Simulation summary

| Crystal | Symmetry | System | Method | Remark | Result |
|---|---|---|---|---|---|
| bare Ge(100), with buckled dimers (p(2×2)) | - | recoil ejection of Ge from the surface, kick 25° from the outward normal at a random open azimuth to the Ge atom, which has 3 Ge-Ge bonds to the surface and is outermost, 1.28 nm² cell at 0 K | r²SCAN+rVV10 on r²SCAN geometries | the same calculation in r2SCAN missed its lab check on differences between elements' cohesive energies | single-point removal energy of neutral Ge with no geometry optimization 5.29 eV |
| interstitial H in amorphous In-Ga-Zn oxide (In:Ga:Zn = 1:3:6) | - | 154-atom sample no. 8 | r²SCAN + transition-state theory | a learned potential made the glass; not checked against measurements | isotope ratio of diffusion coefficients D_H/D_D at T = 100 °C 1.5; isotope ratio of diffusion coefficients D_H/D_D at T = 200 °C 1.4; isotope ratio of diffusion coefficients D_H/D_D at T = 300 °C 1.4; isotope ratio of diffusion coefficients D_H/D_D at T = 400 °C 1.3 |
| beta-gallia | - | tungsten dopant on a gallium site, on Ga bonded to 6 O at 2.00 Å on average, magnetization 1 μB per cell at charge +2 and 2 μB per cell at charge +1 | HSE06 | such values missed their lab check | lattice relaxation energy in charge state +2, starting from the relaxed structure of charge state +1 1.02 eV; dimensionless Huang–Rhys coupling constant S for the defect relaxing in charge state +2 from its charge +1 geometry 19; ħΩ (charge +2, +2/+1 configuration coordinate) 46 meV; lattice relaxation energy in charge state +1, starting from the relaxed structure of charge state +2 1.01 eV; dimensionless Huang–Rhys coupling constant S for the defect relaxing in charge state +1 from its charge +2 geometry 20; ħΩ (charge +1, +2/+1 configuration coordinate) 45 meV |
| breaking of the Si-O bond in a cluster model of SiO2, Si(OSiH3)2(OCH3)-OSiH3, on reaction with OH⁻ in the aqueous phase | - | plus 3 explicit H2O, etchant conc. 1 M, proceeding associatively | r²SCAN-D4/SMD//B3LYP-D4 | this method missed its lab check | Gibbs energy change ΔG for forming the prereaction complex from the separated reactants at 25 °C 34.3 kJ mol⁻¹; Gibbs free energy change at 25 °C from the separated reactants to transition state 1 (Si-O bond-forming step) 50.9 kJ mol⁻¹; ΔG of the adduct intermediate with respect to the separate reactants at 25 °C 0.8 kJ mol⁻¹; free energy of the second transition state (Si–O bond breaking) relative to the isolated reactants at 25 °C 27.4 kJ mol⁻¹; G_rel of the product complex (25 °C, reference: infinitely separated reactants) -15.6 kJ mol⁻¹ |
| hydroxylated α-Al2O3(0001) with a bridging OH density of 15.3 nm⁻² | - | band of the bend of OH bonded to two Al (the 4th highest in wavenumber of 4 such; 4 modes per cell) at the reacting site before the step O-H* + O-MoF5* → (O)2MoF4* + HF (earlier: MoF6 binds at O-H and loses F as HF), slab model with a cell area of 1.4 nm² | r²SCAN+rVV10 | not checked against measurements; less sure, as it couples to atoms that were held | I_IR per cell (E ⊥ surface) 61 km/mol |
| Si(001)-2×1 surface with a single subsurface Ge atom beneath the reactive site, otherwise clean | - | reaction SiH2* → SiH* + H* (decomposition of an adsorbed fragment; the group's H moves to a surface Si atom that is bonded to its site) bridging neighbouring atoms of two dimers in one row (Si and Si), 2.36 nm² simulation cell | r²SCAN+rVV10 | not checked against measurements; a state with two lone dangling bonds may have a lower, spin-polarized form | reaction energy 0.28 eV |
| H2 molecule at an interstitial site in amorphous InGaZnO with an In:Ga:Zn ratio of 10:1:1 | - | mean across sites adjacent to voids | HSE06 | a learned potential made the glass; not checked against measurements | lowest elementary-step barrier from H2 to a metal-bound hydrogen atom and a hydroxyl group in the 0 charge state 0.43 eV; lowest single-hop migration barrier of H2 in charge state 0 1.03 eV |
| gas-phase dissociative electron attachment e⁻ + Sn(OMe) → Sn + OCH3⁻ | - | - | PBE0-D3(BJ)//ωB97X-D3(BJ) | not checked against measurements; an atom's spin-orbit lowering may be too small | 0 K thermochemical limit for the reaction 1.62 eV |
| α-quartz silicon dioxide | P3_221, #154 | silicon self-interstitial, overall spin moment 0 μB when the defect charge is +4, 1 μB when it is +3, metastable arrangement when it is +3 | HISS | one charge is never the lowest (negative U); an unsure charge correction | total mass-weighted distortion ΔQ (+4/+3) 7.61 amu^½ Å; ΔR_max between charge states +4 and +3 0.68 Å |
| non-crystalline Si3N4 with 4.3 surface NH2 and 4.3 surface NH per square nanometer | - | reaction [C5H7O2]* + Ru(chd)(CO)3 → [C5H7O2]Ru(chd)(CO)2* + CO (Ru(chd)(CO)3 = tricarbonyl(1,3-cyclohexadiene)ruthenium) at a full inhibitor layer of acetylacetone (enol) (bound by Hacac + NH2* → C5H7O2* + NH3; 3.4 per nm²), 10 Pa gas pressure, 1.16 nm² cell | transition-state theory on ωB97M-V//r²SCAN+rVV10 | not checked against measurements; its edge-sharing tetrahedra may be unusually reactive; one patch of a glass that a learned potential made; the slab has a lower form; with estimated vibrations | −k_B d ln k_des/d(1/T) of the gaseous product at 250 °C 0.14 eV; log10 of the rate coefficient for desorption of the gaseous product in s⁻¹ at 250 °C 12.6 |
| unsupported 4-cation-layer slab model of the rutile (P42/mnm) GeO2 (110) surface | - | cell: 2×1, cell area: 36 Å², H2O uptake: 5 per face per cell | r²SCAN+rVV10 | not checked against measurements; some molecules are loosely bound and turn easily; sensitive to the arrangement of H; the k-mesh can miss a band edge | two-surface average ionization energy (IE) 5.66 eV; E_ea averaged over the two sides 2.75 eV; calculated band gap (counting any surface states) 2.91 eV |
| RuSi | Pm-3m | free-standing 0.93 nm diameter [100] nanowire, 16 atoms per repeat, as Ru8Si8 | RPBE on rescaled r²SCAN geometries | functionals differ widely on its moments; its moments gain little, and may vanish with more k-points | highest atom-resolved magnetic moment 0.00 Bohr magnetons |